First-principles data

r²SCAN ΔSCF on r²SCAN+rVV10 geometries run on bare C54-phase TiSi2(001), surface Ti atom (bonded to 8 Si, and to S of the adsorbate; level with the adsorbate-free surface's top heavy atom) beside reacted SO2 (split into 2 × O (on Si and Ti) and S (on Si and Ti)), adsorption density 0.64 nm⁻² (remark: its lab check passed, but had no case like this; the thin slab distorts; the surface is metastable, as it has a lower form; other products may be lower) finished: binding energy offset of the titanium 2p3/2 photoemission peak from the substrate's own peak = 0.62 eV, initial-state contribution to the Ti 2p3/2 core-level shift relative to the substrate peak = 0.88 eV, core-hole screening contribution to the Ti 2p3/2 BE shift relative to the substrate signal = -0.26 eV